First-principles data

tetragonal La₂Rh₅As₂ (space group P4/mmm, no. 123) by r²SCAN → optical absorption per unit volume of a small spherical particle in water between 400 and 700 nm 19 μm²/μm³, optical absorption per unit volume of a small spherical particle in water between 700 and 1350 nm 4.3 μm²/μm³
tetragonal HfRhAu (space group P4/nmm, no. 129) by r²SCAN → optical absorption per unit volume of a small spherical particle in water between 400 and 700 nm 9.7 μm²/μm³, optical absorption per unit volume of a small spherical particle in water between 700 and 1350 nm 8.1 μm²/μm³
hexagonal LaMg₃Ag₂ (space group P6/mmm, no. 191) by r²SCAN → optical absorption per unit volume of a small spherical particle in water between 400 and 700 nm 26 μm²/μm³, optical absorption per unit volume of a small spherical particle in water between 700 and 1350 nm 4.5 μm²/μm³
tetragonal Mg₃HfIr₄ (space group P4/mmm, no. 123) by r²SCAN → optical absorption per unit volume of a small spherical particle in water between 400 and 700 nm 17 μm²/μm³, optical absorption per unit volume of a small spherical particle in water between 700 and 1350 nm 7.4 μm²/μm³
monoclinic Sc₆Se₂S₃ (space group C2/m, no. 12) by r²SCAN → optical absorption per unit volume of a small spherical particle in water between 400 and 700 nm 41 μm²/μm³, optical absorption per unit volume of a small spherical particle in water between 700 and 1350 nm 6.9 μm²/μm³
tetragonal CrFeRh₄Ga₂ (space group P4/mmm, no. 123) by r²SCAN → optical absorption per unit volume of a small spherical particle in water between 400 and 700 nm 11 μm²/μm³, optical absorption per unit volume of a small spherical particle in water between 700 and 1350 nm 3.6 μm²/μm³
alpha-calcium digermanide by r²SCAN → optical absorption per unit volume of a small spherical particle in water between 400 and 700 nm 6.2 μm²/μm³, optical absorption per unit volume of a small spherical particle in water between 700 and 1350 nm 1.5 μm²/μm³
orthorhombic Ag₄In₂Ga₅ (space group Immm, no. 71) by r²SCAN → optical absorption per unit volume of a small spherical particle in water between 400 and 700 nm 7.6 μm²/μm³, optical absorption per unit volume of a small spherical particle in water between 700 and 1350 nm 1.8 μm²/μm³
tetragonal PrNiSb₂ (space group P4/nmm, no. 129) by r²SCAN → optical absorption per unit volume of a small spherical particle in water between 400 and 700 nm 18 μm²/μm³, optical absorption per unit volume of a small spherical particle in water between 700 and 1350 nm 6.1 μm²/μm³
monoclinic Y₂RhGa (space group P2₁/m, no. 11) by r²SCAN → optical absorption per unit volume of a small spherical particle in water between 400 and 700 nm 21 μm²/μm³, optical absorption per unit volume of a small spherical particle in water between 700 and 1350 nm 6.2 μm²/μm³
HfVRu2 (space group Fm-3m) by r²SCAN → optical absorption per unit volume of a small spherical particle in water between 400 and 700 nm 8.0 μm²/μm³, optical absorption per unit volume of a small spherical particle in water between 700 and 1350 nm 3.4 μm²/μm³
Sc3Ni11Si4 (space group P63/mmc) by r²SCAN → optical absorption per unit volume of a small spherical particle in water between 400 and 700 nm 17 μm²/μm³, optical absorption per unit volume of a small spherical particle in water between 700 and 1350 nm 4.3 μm²/μm³